{"formula": "clean C54-TiSi2(001) slab", "case": "surface Ti atom (bonded to 6 Si, and to N of the adsorbate; 0.1 Å below the adsorbate-free surface's top heavy atom) beside intact adsorbed N2, θ = 0.64 nm⁻²", "xc": "r2SCAN+rVV10", "remark": "the thin slab distorts; the surface is metastable, as it has a lower form; a bond of the surface opens", "min. Ti-Si bond distance [angstrom]": 2.50, "Ti-Si bond length (max) [angstrom]": 2.97, "distance from surface Ti to the bonded N atom of the adsorbate [angstrom]": 2.04}